Formula  Space group  Case  Theory  Remark  Result
uncovered (111) face of iridium  -  band of the Mo-Cl stretch of Cl bonded to Ir and Mo (one mode per cell) at the reacting site after the step MoO2Cl2 → MoOCl2* + O*, A_cell = 1.0 nm²  r2SCAN+rVV10  such values missed their lab check in r2SCAN+rVV10; the product may have lower forms  harmonic wavenumber 349 cm-1
single-silanol-terminated (101) surface of α-cristobalite SiO₂ with a hydroxyl density of 4.9 nm⁻²  -  etch step (*NH)2(*O)SiF + HF(g) + NH3(g) → (*NH)2SiF2 + *OH + NH3(g) (HF breaking the Si-O back bond, with NH3 as the proton's relay; NH in place of two of the site's O neighbours), 1.63 nm² slab model  r2SCAN+rVV10  -  ΔE_ZPE (separated reactants → separated products) 0.09 eV
orthorhombic Nb₅B₆  Cmmm  with b the longer of the a and b axes  PBEsol + Boltzmann transport  the same calculation in r2SCAN missed its lab check  phonon-limited electrical resistivity along a at 673 K 27.9 uOhm cm; b-axis phonon-limited resistivity at 673 K 31.6 uOhm cm; ρc(673 K), phonon-limited 34.9 uOhm cm; phonon-limited electrical resistivity at 673 K, averaged over directions 31.2 uOhm cm
V_Al near the SiO₂/Al₀.₂₅Ga₀.₇₅N interface on the polar faces of Al₀.₂₅Ga₀.₇₅N  -  5.8 Å deep in Al₀.₂₅Ga₀.₇₅N, measured from interface 1 (metal-polar (0001) face of Al₀.₂₅Ga₀.₇₅N against SiO₂), 4 N neighbours  HISS  one site in one model; the defect moves or rebonds away from this site; not converged with the cell's size; an unsure charge correction; a broken-symmetry spin state; the same calculation in HSE06 missed its lab check  effective U for charge state +2 -0.39 eV
the reaction SiCl3N(CH3)2* → SiCl2N(CH3)2* + Cl* on Ni/Si-terminated NiSi(010) (axes b < a < c)  -  -  harmonic transition-state theory on RPBE//rev-vdW-DF2  the reactant is unbound in this method, so this means little  200 °C forward rate constant, log10(k/s⁻¹) 3.5; 300 °C forward rate constant, log10(k/s⁻¹) 4.8; 400 °C forward rate constant, log10(k/s⁻¹) 5.8
orthorhombic Sb2Se3  Pnma  interstitial Ni  HSE  a lower state may be missing; a further charge may be stable; a charge may not be stable; this method missed its lab check  maximum stable charge state 3 e
polar orthorhombic (Pca21) Hf0.25Zr0.75O2 with Ba on 3.12% of the cation sites and compensating vacancies on 1.56% of the O sites  -  stress-free, one quasi-random Zr24Hf7BaO63 cell, lowest unconstrained path found for polarization reversal in 32 formula units  r2SCAN+rVV10  not checked against measurements  polarisation switching barrier 50.1 meV per formula unit
HfO2  Pca21  F on O's site next to a vacancy of O, charge 0, spin 1/2, on the O site with 3 Hf at a mean 2.10 Å and the O site with 4 Hf at a mean 2.18 Å, about C1 symmetry, nucleus: Hf with 6 O at 2.09 to 2.23 Å, 3.33 Å from the atom with the most spin  HSE  hardly checked against measurements for such a metal; the electron may be partly the host's own; the orbital term is left out, and may be large; the isotropic part lacks core polarization  A_iso(¹⁷⁷Hf) -19.9 MHz; dipolar ¹⁷⁷Hf hyperfine coupling constant T (A∥ = a_iso + 2T) 4.75 MHz
V_O with 2 added H near the a-ZrO₂/a-SiO₂ interface  -  at a depth of 0.3 Å in amorphous ZrO₂ from interface 1  r²SCAN  one site in one model; a metastable level in HSE06; the passivant doesn't stay bonded at the defect; the defect moves or rebonds away from this site; a nearby site is lower; a lower state of another sort isn't counted; an unsure charge correction; the same calculation in HSE06 missed its lab check  defect level (+4/+3) above EV of a-ZrO₂ 2.99 eV
a single Au adatom at an A step (with a square microfacet) of Re(0001)  -  -  transition-state theory on PBEsol with r2SCAN+rVV10's prefactor  the same calculation in r2SCAN+rVV10 missed its lab check on barriers  hopping rate per path for step descent at 25 °C 3.5e+08 s⁻¹; hopping rate per path for step descent at 100 °C 1.8e+09 s⁻¹; hopping rate per path for step descent at 250 °C 1.2e+10 s⁻¹; hopping rate per path for step descent at 400 °C 3.3e+10 s⁻¹
hydroxylated bixbyite In₂O₃(111) surface with 3.4 bridging OH groups per nm²  -  surface In atom (bonded to 5 O; 1.5 Å below the adsorbate-free surface's top heavy atom) beside the adsorbed product of the step O-H* + GaEt3 → O-GaEt2* + C2H6, adsorbed at an areal density of 0.56/nm²  r2SCAN ΔSCF on r2SCAN+rVV10 geometries  its lab check passed, but had no case like this; its calibration, in a metal, may not carry over; the product may have lower forms  BE(In 3d5/2) relative to E_vac of the surface prior to adsorption (single-line experimental calibration) 448.74 eV
antipolar orthorhombic (Pbca) Hf0.5Zr0.5O2 with Sn on 6.25% of the cation sites  -  clamped to the polar phase's (111) plane at 0% biaxial strain, in its own lowest orientation, one quasi-random Hf15Zr15Sn2O64 cell  r2SCAN+rVV10  -  mean atomic charge of Sn from Bader analysis 2.60 e; mean atomic charge of Hf from Bader analysis 2.73 e; mean atomic charge of Zr from Bader analysis 2.69 e; mean atomic charge of O from Bader analysis -1.35 e